## Sr5Ta5O17 (Pnnm), (100) surface, ending in half a plane of O over Sr5Ta5O5
r2SCAN results
work function: 3.49 eV

## monoclinic hafnium(IV) oxide (No. 14), Mg_Hf-F_O complex
PBE0 results
binding energy (positive if they attract) (F_O(+1) + Mg_Hf(-2) → F_O–Mg_Hf(-1)): 1.04 eV

## MgZn2S3 (No. 44), small electron polaron
r2SCAN results
remark: no self-trapped carrier was found
trapping energy: 0.00 eV

## Ga2CrS4 (No. 2)
r2SCAN+rVV10 results
exfoliation energy: 16.5 meV/Å²
exfoliation energy: 27 meV/atom
layer ionisation energy: 4.01 eV
layer electron affinity: 3.76 eV